Computed values

LaCuGe2 [R-3m, No. 166] was studied in LDA, where its volume equals 19.2 Å^3/atom.